First-principles data

| Compound | Symmetry | Case | Method | Remark | Result |
|---|---|---|---|---|---|
| BAs (F-43m) with C on 3.12% of the As sites (1.1×10²¹ cm⁻³) | - | periodic array of neutral dopants, at the undoped r2SCAN lattice, no spin-orbit coupling | r2SCAN meta-GGA | not checked against measurements | Fermi level below the valence band edge (undoped host with as many holes in jellium) 0.390 eV |
| amorphous InGaZnO_x (In/Ga/Zn molar ratio 1/3/2) | - | Ga atom (bonded to 5 O; 3.73 Å from the defect) at an O vacancy with one H 2.5 Å away (charge -1; as H on metal; the missing O was bonded to 2 In, 1 Ga and 1 Zn; the metals nearest to the vacant site are In at 1.8 Å, In at 1.9 Å, Ga at 2.3 Å, Zn at 2.5 Å and Zn at 3.7 Å) | HSE06 on r2SCAN geometries | such values missed their lab check; a learned potential made the glass; metals trap two of the electrons, and in HSE06 such forms are almost never as stable as charge +1 | quadrupole coupling C_Q of ⁷¹Ga 19.9 MHz |
| the reaction Rh(Cp)* + O* → Rh* + cyclo[CH(O)CHCHCHCH]* on Rh(100) | - | - | harmonic transition-state theory on rev-vdW-DF2 | this method missed its lab check on barriers | log10 of the forward rate constant in s⁻¹ (200 °C, per site at unit coverages) -7.0; log10 of the forward rate constant in s⁻¹ (300 °C, per site at unit coverages) -3.8; log10 of the forward rate constant in s⁻¹ (400 °C, per site at unit coverages) -1.5; log10 of the backward rate constant in s⁻¹ (300 °C, per site at unit coverages) 1.5 |
| substitutional N on an O site near the amorphous HfO2/amorphous In3GaZn2O8 interface | - | 0.5 Å into the amorphous In3GaZn2O8 from interface 1, at a site bonded to 1 Ga + 1 Hf + 1 Zn | HSE06 hybrid DFT | one site in one model; its depth differs with its charge; this method missed its lab check | isotropic N-14 hyperfine coupling of the atom with the most spin (charge state +4) 44.1 MHz |
| fluorinated monoclinic HfO2(-111), with 18.3 F per nm², after adding 6.1 HF per nm² | - | one impact of a neutral 25 eV Ar atom, incident along the normal, on a line that passes 1.12 Å from H 2.2 Å below the top and 0.58 Å from O 2.9 Å below the top, slab at 0 K | r2SCAN molecular dynamics | one trajectory, not a mean | greatest depth of the Ar (below the host's highest atom, negative above it) 2.63 Å; closest approach of the projectile to any F atom 2.09 Å; closest approach of the projectile to any H atom 1.64 Å; closest approach of the projectile to any Hf atom 2.01 Å; closest approach of the projectile to any O atom 1.72 Å |
| lithium fluoride | Fm-3m, no. 225 | decohesion between adjacent (111) planes, cut between atomic planes 1.15 Å apart, with Li outermost on one side and F on the other | r2SCAN+rVV10 on r2SCAN geometries | not checked against measurements | peak traction (in rigid separation, estimated at r2SCAN's peak opening) 47.9 GPa |
| single Ni adatom on 2% biaxially tensile-strained freestanding monolayer 2H-WS2 | - | - | r2SCAN+rVV10 | not checked against measurements | formation energy when neutral (from fcc Ni) 1.78 eV |
| non-crystalline In-Ga oxide of metal composition In:Ga = 1:5 | - | Ga atom (bonded to 5 O; 3.22 Å from the defect) at interstitial H (charge -1; as a hydroxyl; nearest metals Ga at 2.6 Å, In at 2.7 Å, Ga at 2.8 Å, Ga at 3.1 Å and Ga at 3.2 Å) | r2SCAN meta-GGA | such values missed their lab check; a learned potential made the glass; metals trap two of the electrons, and in HSE06 such forms are almost never as stable as charge +1; includes a lasting rearrangement of the glass | quadrupole coupling C_Q of ⁷¹Ga 14.7 MHz; field-gradient asymmetry η 0.43 |
| Si(111), with one H on each top Si atom | - | etch step H(g) → H (on the site's neighbour Si), with none of the surface's bonds parted (the first reaction of H• near the Ge-Si back bond of (*Si)GeH2(OH)), 1.15 nm² cell | r2SCAN+rVV10 | this method missed its lab check on barriers; another bond may react more easily; no saddle was found; semilocal DFT tends to lower or remove radicals' barriers; the barrier from the intact adsorbed state is unknown | activation barrier (from the start of the path) 0.00 eV |
| conversion of adsorbed Ir(CH2CHCH2)2 and adsorbed oxygen into adsorbed Ir(CH2CHCH2) and adsorbed CH2CH(CH2)O on Ir(100) | - | - | harmonic transition-state theory on r2SCAN+rVV10//rev-vdW-DF2 | the same calculation in rev-vdW-DF2 missed its lab check on barriers; only an estimate, as no saddle converged | log10 of the forward rate constant in s⁻¹ (200 °C, per site at unit coverages) -18.8; log10 of the forward rate constant in s⁻¹ (300 °C, per site at unit coverages) -13.0; log10 of the forward rate constant in s⁻¹ (400 °C, per site at unit coverages) -8.9; log10 of the backward rate constant in s⁻¹ (300 °C, per site at unit coverages) -11.7 |
| magnesium oxide | Fm-3m, no. 225 | Mg-site Pd, charge +2, no free-carrier scattering | HSE06 (partly with r2SCAN force constants) + T-matrix and Boltzmann transport | the same calculation in r2SCAN missed its lab check on dopants that give free carriers; the defect's scattering is probably a little low | lattice thermal conductivity at 300 K (1e17 defects/cm³) 54.8 W/(m K); lattice thermal conductivity at 300 K (1e18 defects/cm³) 54.6 W/(m K); lattice thermal conductivity at 300 K (1e19 defects/cm³) 52.7 W/(m K); lattice thermal conductivity at 300 K (1e20 defects/cm³) 41.0 W/(m K); lattice thermal conductivity at 300 K (1e21 defects/cm³) 18.9 W/(m K) |
| pristine Ti(0001) | - | ordered monolayer of the thiol C10H5F17S (R-SH → RS* + ½ H2, R = 1H,1H,2H,2H-perfluorodecyl) | r2SCAN+rVV10 on rev-vdW-DF2 geometries | this kind of calculation missed its lab check; r2SCAN+rVV10's magnetism here may be an artefact; at one density or more, without spin, though the layer may be magnetic | packing density with the lowest energy per molecule (out of 2.25, 2.69 and 3.37) 2.25 molecules/nm² |
| RC for the gas-phase protolysis NiCl2 + (CH3)3CNH2 → Ni((CH3)3CNH)Cl + HCl | - | triplet | PW6B95-D3(BJ)//ωB97X-D3(BJ) | not checked against measurements | enthalpy at 298 K relative to the separated reactants -136.5 kJ/mol |
| Si nitride Si-N scission by HF (Si(OH)3-NHSiH3 cluster, aqueous phase) | - | 1 further explicit water, etchant at 1 mol/L, associative path | PBE0-D3(BJ)/SMD//B3LYP-D4 | this method missed its lab check; the change with temperature is unreliable; ωB97M-V's Si-N barriers are far below those from measured etch rates | log10 of the Eyring rate per bond in s⁻¹ (80 °C, 1 mol/L of etchant) 2.1 |
| gas-phase ligand exchange between SiH2(CH2CH3)(N(CH3)2) and Zn(C2H5)2 to give SiH(CH2CH3)2(N(CH3)2) and ZnH(C2H5) | - | - | transition-state theory with Eckart tunneling on ωB97M-V//ωB97X-D3(BJ) | not checked against measurements | log10 of the rate constant in cm³ molecule⁻¹ s⁻¹ (100 °C, high-pressure limit) -28.5; log10 of the rate constant in cm³ molecule⁻¹ s⁻¹ (200 °C, high-pressure limit) -26.0; log10 of the rate constant in cm³ molecule⁻¹ s⁻¹ (300 °C, high-pressure limit) -24.4; log10 of the rate constant in cm³ molecule⁻¹ s⁻¹ (400 °C, high-pressure limit) -23.2 |
| gaseous Co(NO)(NMe3) | - | name: nitrosyl(trimethylamine)cobalt | ωB97M-V//ωB97X-D3(BJ) | not checked against measurements; the ion is at best metastable; spin-contaminated | adiabatic electron affinity (the anion is in loosely held pieces) -0.22 eV |
| interstitial O in amorphous InGaZnO4 (cooling rate of 3 × 10¹² K/s) | - | - | DD-PBE0 | a learned potential made the glass; not checked against measurements, and a related check on crystals missed | standard deviation over sites of the transition level (0/-2) 0.21 eV; standard deviation over sites of the transition level above valence band (0/-2) 0.18 eV |
| a single Co adatom on two layers of pseudomorphic Ta on Mo(110) | - | - | DFT (PBEsol) | the same calculation in r2SCAN+rVV10 missed its lab check on metal adatoms; functionals disagree on its spin; the added element's arrangement is assumed | adsorption energy from the free atom (negative if bound) -5.438 eV |
| perovskite-type BaTiO3 in which cerium replaces 1 of the titanium atoms in 8 formula units | - | stress-free, space group R3m, pseudocubic axes a ≤ b ≤ c | r2SCAN+rVV10 | not checked against measurements; includes local shifts around the defects | mean polar displacement of Ti along a 0.133 Å; mean polar displacement of Ti along b 0.133 Å; mean polar displacement of Ti along c 0.133 Å |
| aqueous cleavage of the Si-H bond of Si(OSiH3)2(SiH3)-H (a cluster model of silicon's native oxide) by HF with H3O⁺ | - | 3 further explicit waters, etchant at 1 mol/L, its parts already together, associative path | ωB97M-V/C-PCM//B3LYP-D4 | this method missed its lab check | Gibbs energy of the reactant complex relative to the separated reactants (25 °C) 43.7 kJ/mol; Gibbs energy of the first transition state relative to the separated reactants (Si-F forms and 2 H transfers, 25 °C) 79.8 kJ/mol; Gibbs energy of the intermediate relative to the separated reactants (adduct, 25 °C) 77.7 kJ/mol; Gibbs energy of the second transition state relative to the separated reactants (Si-H breaks and H transfer, 25 °C) 95.7 kJ/mol; Gibbs energy of the product complex relative to the separated reactants (25 °C) -83.3 kJ/mol |
| amorphous In-Ga oxide (In:Ga = 1:2) | - | Ga atom (bonded to 5 O; 3.52 Å from the defect) at interstitial H (charge +1; as a hydroxyl; nearest metals Ga at 2.3 Å, In at 2.6 Å, In at 2.6 Å, Ga at 2.7 Å and Ga at 2.7 Å) | r2SCAN meta-GGA | such values missed their lab check; a learned potential made the glass | quadrupole coupling C_Q of ⁷¹Ga 14.0 MHz; field-gradient asymmetry η 0.39 |
| amorphous As2Se3 | - | reaction Se-Se + HF → Se-F + H-Se of one molecule with one Se-Se bond, at one 2.35 Å bond picked for a low transition state, for a low product and as typical, with the attacked Se bonded to 1 Se and 1 As, and the leaving Se to 1 Se and 1 As at an angle of 101° to the bond | r2SCAN on r2SCAN+rVV10 geometries | barely checked against measurements; a learned potential made the glass; other bonds change too; probably about 0.2 eV too low, to judge by coupled cluster on molecules; the highest of 2 saddles; the attacked bond doesn't fully break | transition-state energy (relative to the free gas and the empty glass) 1.79 eV; activation barrier (from the molecule's lowest state beside the bond) 1.95 eV |
| Rh interstitial in a-GeSe | - | charge +1, Fermi level at mid-gap, mean over cells' lowest sites | PBEsol on r2SCAN geometries | not checked against measurements; a learned potential made the glass | solution energy (against bulk Rh) -0.86 eV; solution energy (against a free Rh atom) -7.53 eV |
| (101) surface of α-cristobalite SiO2 with 4.9 Q³ silanols/nm² | - | band of the bend of OH bonded to Hf and Si (one mode per cell) at the reacting site before the step O-HfI3* + H2S → O-HfI2(SH)* + HI (earlier: HfI4 binds at O-H and loses I as HI), 1.6 nm² cell | r2SCAN+rVV10 | not checked against measurements | infrared intensity (per cell, field normal to the surface) 100 km/mol |